First-principles data

a (111) superlattice of rock-salt MgO and BeO, 5 and 1 cation planes in turn, stress-free, space group C2/m by LDA (remark: not checked against measurements) => theoretical band gap 5.16 eV
SiOC(CH3)(CHC(CH3)(O)) adsorbed on Ni/Si-terminated NiSi(010) (axes b < a < c) by r2SCAN+rVV10//rev-vdW-DF2 (remark: the same calculation in rev-vdW-DF2 missed its lab check; some starts fell apart, so it may be short-lived) => formation energy w.r.t. CH4(g) + H2O(g) + SiH4(g) + H2(g) 2.93 eV
F-substituted m-HfO2(-111), initially bare, with 10.7 O per nm² removed and 2 F added for each, 1.31 nm² slab cell by r2SCAN+rVV10 (remark: a rebuilt layer, which a real surface needn't reach; from a provisional projection) => bond-averaged F-Hf ICOHP for added F atoms with Hf coordination number 2 -4.17 eV, mean ICOBI per F–Hf bond, added F with 2 Hf neighbours 0.43
the reactant complex of the gas-phase abstraction IrCl(CO)3 + H → Ir(CO)3 + HCl, doublet by ωB97M-V//ωB97X-D3(BJ) (remark: not checked against measurements; strong spin-orbit coupling is left out) => relative enthalpy at 298 K (vs. separated reactants) -151.2 kJ mol⁻¹
monoclinic (P21/c) ZrO2 with Ce on 6.25% of the cation sites, clamped to the polar phase's (001) plane at +1% biaxial strain, in its own lowest orientation, one quasi-random Zr30Ce2O64 cell by r2SCAN+rVV10 (remark: not checked against measurements) => theoretical band gap (counting any defect levels) 2.51 eV
gaseous MoH3⁻, quintet, anion of: molybdenum trihydride by ωB97X-D3(BJ) => zero-point energy correction 0.348 eV
a-InGaZnO4 at a low density of 4.75 g/cm³, In atom (neighbours O at 2.02, 2.07, 2.12, 2.19 and 2.35 Å; nearest metal Zn at 3.11 Å; 3.92 Å from the defect) at an O vacancy (charge +1; the missing O was bonded to 1 In, 2 Ga and 1 Zn; nearest metals Ga at 1.9 Å, Ga at 2.1 Å, In at 2.3 Å, Zn at 2.5 Å and Ga at 2.9 Å) by LAK on r2SCAN geometries (remark: a learned potential made the glass; this form is never the stable one in HSE06) => s-channel spin population in the atom's projector augmented-wave sphere 0.004 electrons, p spin population ρp inside the atom's PAW sphere 0.000 electrons, spin-up minus spin-down d occupation in the atom's PAW sphere 0.000 electrons
amorphous SiO2 with 1.4 × 10¹⁴ free OH groups/cm², etch step (*O)3SiF + HF(g) → (*O)2SiF2 + *OH (HF breaking the Si-O back bond), site: Si, initial bonds: F 1.58 Å, O 1.63 Å, O 1.63 Å, O 1.65 Å, bond broken: 1.65 Å, cell area: 1.45 nm² by rev-vdW-DF2//r2SCAN+rVV10 (remark: not checked against measurements; one patch of a glass that a learned potential made; one site of one small amorphous model; other bonds change too; the surface is metastable, as it has a lower form) => energy of reaction (infinitely separated reactants to product) -1.83 eV
HfZrO4 (P-1), Cu on Hf's site, an ordered alloy by r2SCAN with HSE06 band edges (remark: such peaks were too low in GaN; this method missed its lab check on levels) => PL peak position for radiative electron capture by the -1 charge state 2.53 eV
(001)-oriented silicon with a clean 2×1 surface, reaction In(CH3)3(g) → In(CH3)2* + CH3* (dissociative adsorption; the two halves go to the two atoms of one dimer) at whichever two nearby dimer atoms give the lowest path (bare Si and bare Si), A_cell = 2.36 nm² by rev-vdW-DF2//r2SCAN+rVV10 (remark: not checked against measurements) => E_ads before reaction (negative = bound) -0.68 eV, energy change on forming the product from the separated reactants -2.90 eV, reaction energy (from the separated reactants to the product, at the best site found) -3.07 eV
wurtzite Zn0.67Mg0.33O:Zr with 4.17% cation-site substitution and 4.17% of cation sites vacant for charge compensation, zero stress, one Zn28Mg16Zr2O48 special quasirandom structure (SQS) by r2SCAN+rVV10 (remark: not checked against measurements) => thickness-extensional coupling factor squared, k_t² 21.3 %
Si3N4/Al0.25Ga0.75N (polar faces), Si atom (bonded to 1 H at 1.48 Å and 3 N at 1.65 to 1.78 Å; bonded to the added H; 2.1 Å into the amorphous Si3N4 from the interface at the metal face (0001) of Al0.25Ga0.75N) at interstitial H (charge -1; 0.9 Å into the amorphous Si3N4 from the interface at the metal face (0001) of Al0.25Ga0.75N) in a stack by r2SCAN ΔSCF on HSE06 geometries (remark: atoms' shifts narrowly missed their lab check; one small model of the interface; a bond of the stack has broken; the frozen core made Si's shifts 12% too large in test molecules) => Si 2p XPS peak shift toward higher binding energy from the average position inside the amorphous Si3N4 before the defect is introduced -1.11 eV
glassy Ga2O3, Ga atom (neighbours O at 1.89, 1.90, 1.98, 2.02, 2.08 and 2.11 Å; nearest metal Ga at 2.94 Å; 4.27 Å from the defect) at an O vacancy (charge +1; the missing O was bonded to 4 Ga; nearest metals Ga at 1.7 Å, Ga at 2.1 Å, Ga at 2.2 Å, Ga at 2.3 Å and Ga at 3.3 Å) by r²SCAN (remark: not checked against measurements; a learned potential made the glass; this method's Ga and In couplings were 30 to 70% too small in two measured radicals; the isotropic part lacks core polarization; this form is never the stable one in HSE06) => A_iso(⁶⁹Ga) 64.8 MHz, smallest-magnitude principal value of the ⁶⁹Ga hyperfine tensor 61.7 MHz, gallium-69 principal hyperfine parameter A of intermediate magnitude 62.1 MHz, largest-magnitude principal component of the gallium-69 hyperfine interaction 70.6 MHz
amorphous In-Zn-O with In:Zn = 5:1, O atom (bonded to 3 In and 1 Zn at 2.01 to 2.27 Å), defect-free, melt-quenched sample 2 by r²SCAN (remark: such values missed their lab check; a learned potential made the glass) => ¹⁷O C_Q 5.21 MHz, quadrupole asymmetry parameter η 0.18
reaction MoCl5(gas) + 13/4 SiH4(gas) ⟶ MoSi2(solid) + 5/4 SiCl4(gas) + 13/2 H2(gas) by ωB97M(2) with measured sublimation enthalpies and rev-vdW-DF2's formation energy of the solid (remark: the same calculation in ωB97M-V missed its lab check) => ΔH_rxn(298 K) -6.37 eV
interstitial H near the interface of amorphous Al2O3 on amorphous SiO2, 2.5 Å into the amorphous Al2O3 from interface 2, bonded to 1 O at charge +1, bonded to 2 Al at charge -1 by TASK (remark: one site in one model; shallow levels aren't counted; its depth differs with its charge) => equilibrium trap charge state with EF at Ev of a-Al2O3 1 e, most stable charge state when EF lies at the CBM of a-Al2O3 -1 e